Calculated properties

crystal  space group  theory  volume [Å³/atom]
Ta<sub>4</sub>Au  I4/m  HISS  17.8